formula  space group  functional  remark  density of states within about 0.2 eV of the Fermi level [states/eV per atom]
hexagonal LiCd3  P6_3/mmc, no. 194  rSCAN  doubtful  0.273